The (0001) face of Hg3Li (No. 194) (film 9.6 angstroms in thickness) was studied in DFT (PBE) (remark: doubtful), where its surface energy per unit area equals 0.36 J/m².